Simulation summary

Formula	Symmetry	Functional	Formation energy [eV per atom]
YCuZnAl intermetallic	R3m	PET-MAD-S 1.6 (machine-learned potential)	-0.41